HfZr3O8 (space group Amm2, no. 38), +1% (010) biaxial strain, out-of-plane dimension fixed by r2SCAN -> energy relative to the unstrained structure 2.402 meV/atom, mean in-plane stress (negative in compression) 3.826 GPa
Cd5Mg3Te8 (space group Cm, no. 8) by PBE -> average distance from the Mg site to its 4 nearest neighbors 2.821 Å
MgHgSeTe (space group R3m, no. 160) by PBEsol -> cell volume per atom 30 Å³/atom
Sr2HfSnO6 (space group I4/m, no. 87) by r2SCAN -> computed lowest direct bandgap 4.987 eV
Ba2CaHf3O9 (space group P-3m1, no. 164) by SCAN (remark: doubtful: it includes the strain energy of another functional's geometry) -> formation enthalpy -3.7 eV atom⁻¹
GaAlSb2 (space group Cm, no. 8), +1.2% [100] uniaxial strain by SCAN -> computed band gap E_g 0.7 eV
cubic sodium tantalate, +1% (001) biaxial strain by LDA (remark: doubtful) -> electron effective mass 0.39 m_0
CaSr4 (space group R-3m) by PET-OMAD-S (machine-learned potential) -> G_VRH 6.79 GPa, aggregate Young's modulus Y (VRH) 17.27 GPa, C11 25.73 GPa, C12 7.46 GPa, C13 4.35 GPa, C33 29.27 GPa